r2SCAN+rVV10 gives V2Ni5Pd [I4/mmm] a net magnetic moment μ of 0.28 μ_B/atom.
rVV10 predicts that ZrNb2ReS8 [P3m1, #156] has an electron spin polarization in an energy window around EF of -6.86 %, a GH of 19.38 GPa, a modulus of elasticity (Hill average) of 51.58 GPa, an elastic constant C11 of 145.3 GPa, an elastic constant C12 of 75.61 GPa and an elastic constant C13 of 9.74 GPa.
SOGGA predicts that ZrCo2P2 [I4/mmm] has an average DOS within approximately ±0.2 eV of the Fermi level of 0.485 states/eV per atom, an electron spin polarization in an energy window around EF of 4.27 % and a maximum atom-resolved spin moment of 0.468 μ_B.
PBEsol gives Sn6S5Se [P-3m1] a lowest zone-centre optic mode frequency (negative when imaginary) of 34.79 1/cm.
PBEsol gives TiNb2 [Cmmm, #65] a lowest zone-centre optic mode frequency (negative when imaginary) of 95.16 1/cm.
PET-OMat-S (machine-learned potential) predicts that half-Heusler VRuSb [F-43m] has a formation energy from the elements of -0.20 eV per atom.
PBEsol predicts that Cs2AgI [R3m, #160] has a bulk modulus B0 of 8 GPa.
AM05 gives In2GaAsSb2 [P-4m2, #115] (under 8 GPa) (remark: doubtful: the gap is so narrow that the bands may be crossed or inverted) a computed band gap of 0.10 eV.